Computed values

HSE06 on r²SCAN geometries predicts that a Ga atom (bonded to 4 O; 3.16 Å from the defect) at an O vacancy holding one H (charge +1; as H on metal; the missing O was bonded to 3 In and 1 Ga; nearest metals In at 1.9 Å, In at 2.1 Å, Ga at 2.4 Å, In at 2.4 Å and Ga at 3.3 Å) in amorphous InGaZnO4 (remark: such values missed their lab check; a learned potential made the glass; includes a lasting rearrangement of the glass; the sign means little, as η is near 1) has a quadrupole coupling C_Q of ⁷¹Ga of 23.0 MHz.

HSE06 on r²SCAN geometries gives a Ga atom (bonded to 4 O at 1.82 to 1.85 Å) in amorphous multicomponent oxide with In, Ga and Zn cations in a mole ratio of 2:1:3 (defect-free, quenched sample 2) (remark: such values missed their lab check; a learned potential made the glass; the sign means little, as η is near 1) a quadrupole coupling C_Q of ⁷¹Ga of -7.9 MHz.

r²SCAN with semicore states predicts that a Ga atom (bonded to 4 O at 1.83 to 1.87 Å) (the higher in coupling of 2 such) in amorphous Ga-Zn oxide (Ga:Zn = 1:1) (defect-free, quenched sample 2) (remark: such values missed their lab check; a learned potential made the glass; the sign means little, as η is near 1) has a quadrupole coupling C_Q of ⁷¹Ga of -7.5 MHz.

DFT-r2SCAN predicts that a Ga atom (bonded to 4 O at 1.81 to 1.88 Å) in amorphous multicomponent oxide with In, Ga and Zn cations in a mole ratio of 1:2:1 (defect-free, quenched sample 4) (remark: such values missed their lab check; a learned potential made the glass) has a quadrupole coupling C_Q of ⁷¹Ga of 12.1 MHz and a field-gradient asymmetry η of 0.83.

LAK on r²SCAN geometries gives a Ga atom (bonded to 5 O; 3.67 Å from the defect) at interstitial H (charge -1; as a hydroxyl; nearest metals Ga at 2.4 Å, Ga at 2.5 Å, Ga at 2.9 Å, In at 3.1 Å and Ga at 3.3 Å) in amorphous multicomponent oxide with In, Ga and Zn cations in a mole ratio of 1:4:1 (remark: such values missed their lab check; a learned potential made the glass; metals trap two of the electrons, and in HSE06 such forms are almost never as stable as charge +1) a quadrupole coupling C_Q of ⁷¹Ga of 14.6 MHz.

HSE06 on r²SCAN geometries gives a Ga atom (bonded to 4 O; 2.58 Å from the defect) at an O vacancy holding one H (charge +1; as H on metal; the missing O was bonded to 3 Ga; nearest metals Ga at 1.7 Å, Ga at 2.5 Å, Ga at 2.6 Å, Ga at 3.6 Å and Ga at 3.6 Å) in amorphous form of Ga2O3 (remark: such values missed their lab check; a learned potential made the glass; includes a lasting rearrangement of the glass) a quadrupole coupling C_Q of ⁷¹Ga of 18.1 MHz.

DFT-r2SCAN gives a Ga atom (bonded to 4 O; 3.70 Å from the defect) at an O vacancy (charge 0; the missing O was bonded to 1 In, 1 Ga and 2 Zn; nearest metals Ga at 1.5 Å, Zn at 1.5 Å, Zn at 2.3 Å, In at 2.7 Å and Ga at 3.4 Å) in amorphous In-Ga-Zn oxide (In:Ga:Zn = 1:3:2) (remark: such values missed their lab check; a learned potential made the glass) a quadrupole coupling C_Q of ⁷¹Ga of -9.2 MHz and a field-gradient asymmetry η of 0.88.

DFT-r2SCAN predicts that a Ga atom (bonded to 5 O; 3.71 Å from the defect) at an O vacancy holding two H (charge 0; as two H on metals; the missing O was bonded to 3 Ga; nearest metals Ga at 2.0 Å, Ga at 2.0 Å, Ga at 2.5 Å, Ga at 3.2 Å and Ga at 3.6 Å) in amorphous In-Ga mixed oxide with a molar In-to-Ga ratio of 1:5 (remark: such values missed their lab check; a learned potential made the glass) has a quadrupole coupling C_Q of ⁷¹Ga of -22.0 MHz and a field-gradient asymmetry η of 0.37.

HSE06 on r²SCAN geometries gives a Ga atom (bonded to 4 O; 3.68 Å from the defect) at an O vacancy (charge +2; the missing O was bonded to 4 Zn; nearest metals Zn at 2.1 Å, Zn at 2.4 Å, Zn at 2.5 Å, Zn at 2.9 Å and Ga at 3.0 Å) in amorphous Ga-Zn mixed oxide with a molar Ga-to-Zn ratio of 1:2 (remark: such values missed their lab check; a learned potential made the glass; includes a lasting rearrangement of the glass) a quadrupole coupling C_Q of ⁷¹Ga of 19.2 MHz.

r²SCAN with semicore states predicts that a Ga atom (bonded to 5 O at 1.85 to 2.34 Å) in amorphous In-Ga mixed oxide with a molar In-to-Ga ratio of 1:1 (defect-free, quenched sample 2) (remark: such values missed their lab check; a learned potential made the glass) has a quadrupole coupling C_Q of ⁷¹Ga of 14.1 MHz.

DFT-r2SCAN predicts that a Ga atom (bonded to 5 O at 1.84 to 2.16 Å) in amorphous multicomponent oxide with In, Ga and Zn cations in a mole ratio of 2:2:1 (defect-free, quenched sample 7) (remark: such values missed their lab check; a learned potential made the glass) has a quadrupole coupling C_Q of ⁷¹Ga of 13.7 MHz and a field-gradient asymmetry η of 0.43.

LAK on r²SCAN geometries predicts that a Ga atom (bonded to 4 O; 3.35 Å from the defect) at interstitial H (charge +1; as a hydroxyl; nearest metals Ga at 2.6 Å, Zn at 2.6 Å, Ga at 2.6 Å, Ga at 2.9 Å and Ga at 3.3 Å) in amorphous multicomponent oxide with In, Ga and Zn cations in a mole ratio of 2:3:1 (remark: such values missed their lab check; a learned potential made the glass) has a quadrupole coupling C_Q of ⁷¹Ga of -12.2 MHz.

HSE06 on r²SCAN geometries gives a Ga atom (bonded to 5 O; to 4 O without the defect; 3.65 Å from the defect) at an O vacancy holding one H (charge +1; as H on metal; the missing O was bonded to 1 In, 1 Ga and 2 Zn; nearest metals In at 1.9 Å, Zn at 2.0 Å, Zn at 2.1 Å, Ga at 2.2 Å and Ga at 3.6 Å) in amorphous multicomponent oxide with In, Ga and Zn cations in a mole ratio of 2:1:1 (remark: such values missed their lab check; a learned potential made the glass) a quadrupole coupling C_Q of ⁷¹Ga of -9.5 MHz.